According to r2SCAN, an H atom (neighbours In at 1.85 Å (which has 5 O), In at 1.97 Å (6 O); nearest O at 2.45 and 2.48 Å) at interstitial H (charge -1; as H on metal; nearest metals In at 1.8 Å, In at 2.0 Å, Ga at 2.7 Å, Ga at 2.9 Å and Ga at 3.0 Å) in amorphous indium gallium oxide with an atomic In:Ga ratio of 1:2 (remark: such values missed their lab check, which had only other elements; a learned potential made the glass; usually not the lowest form at this charge) has a C_Q (e²qQ/h) of ²H of 0.044 MHz and an asymmetry ηQ of the quadrupole coupling tensor of 0.57. At the r2SCAN level, an H atom (neighbours Zn at 1.65 Å (which has 3 O), Ga at 1.69 Å (4 O); nearest O at 2.44 and 2.52 Å) at interstitial H (charge -1; as H on metal; nearest metals Zn at 1.7 Å, Ga at 1.7 Å, Ga at 2.8 Å, Ga at 3.0 Å and Ga at 3.4 Å) in amorphous Ga-Zn oxide (Ga:Zn = 2:1) (remark: such values missed their lab check, which had only other elements; a learned potential made the glass; usually not the lowest form at this charge) shows a C_Q (e²qQ/h) of ²H of 0.061 MHz and an asymmetry ηQ of the quadrupole coupling tensor of 0.47.